{"formula": "the reaction CH3C* → CH3* + C* on Si-terminated TiSi(210) (axes b < c < a)", "xc": "harmonic transition-state theory on RPBE//rev-vdW-DF2", "remark": "the surface itself rearranges", "lg(k_rev/s⁻¹) at 300 °C, site-normalised, unit coverages": 5.1}
{"formula": "the reaction Al(C2H5)2* + TaI5* → Al(C2H5)2I* + TaI4* on Al-terminated Al3Ta(110)", "xc": "harmonic transition-state theory on r²SCAN+rVV10//rev-vdW-DF2", "remark": "the same calculation in rev-vdW-DF2 missed its lab check on barriers; further bonds break past the saddle", "lg(k_rev/s⁻¹) at 300 °C, site-normalised, unit coverages": -0.5}
{"formula": "*CHNH → *CH + *NH on the Si-terminated (10-12) facet of NbSi2", "xc": "harmonic transition-state theory on optB88-vdW//rev-vdW-DF2", "remark": "the same calculation in rev-vdW-DF2 missed its lab check on barriers; the surface itself rearranges", "lg(k_rev/s⁻¹) at 300 °C, site-normalised, unit coverages": -3.1}
{"formula": "the reaction SiCl3CH3* → SiCl2CH3* + Cl* on Si-terminated ZrSi2(021) (axes c < a < b)", "xc": "harmonic transition-state theory on RPBE//rev-vdW-DF2", "remark": "DFT didn't follow the whole path", "lg(k_rev/s⁻¹) at 300 °C, site-normalised, unit coverages": -2.6, "base-10 logarithm of the reactive sticking coefficient at 300 °C": -13.3}
{"formula": "the reaction hfac* + NH3* → Hhfac* + NH2* on Ru(0001)", "case": "Hhfac: hexafluoroacetylacetone (enol), hfac: hexafluoroacetylacetonate", "xc": "harmonic transition-state theory on RPBE//rev-vdW-DF2", "lg(k_rev/s⁻¹) at 300 °C, site-normalised, unit coverages": 8.1}
{"formula": "surface reaction NH2(a) → NH(a) + H(a) on Mo(110) at a pre-existing NH coverage of 12.5 nm⁻²", "case": "in-plane cell area 1.12 nm²", "xc": "harmonic transition-state theory on optB88-vdW//rev-vdW-DF2", "remark": "the same calculation in rev-vdW-DF2 missed its lab check on clean surfaces' barriers; the layer rearranges into a higher form than its reference, and a lower one may exist; the barrier may be too high, as the path starts above the reactants' lowest state", "lg(k_rev/s⁻¹) at 300 °C, site-normalised, unit coverages": 1.1}
{"formula": "reaction Ni(CH3CH(CH3)NCHCHNC(CH3)CH3)* → Ni* + CH3CH(CH3)NCHCHNC(CH3)CH3* on Ni/Si-terminated NiSi(111)", "xc": "harmonic transition-state theory on r²SCAN+rVV10//rev-vdW-DF2", "remark": "the same calculation in rev-vdW-DF2 missed its lab check on barriers; the surface itself rearranges; the saddle has no imaginary mode on a rigid slab; the barrier may be far too high, as the path may not begin at the reactant's lowest pose", "lg(k_rev/s⁻¹) at 300 °C, site-normalised, unit coverages": 1.5}
{"formula": "the reaction MoO2(NH)Br* → MoO2Br* + NH* on Mo/N-terminated β-Mo2N(001)", "xc": "harmonic transition-state theory on r²SCAN+rVV10//rev-vdW-DF2", "remark": "the same calculation in rev-vdW-DF2 missed its lab check on barriers", "lg(k_rev/s⁻¹) at 300 °C, site-normalised, unit coverages": 4.8}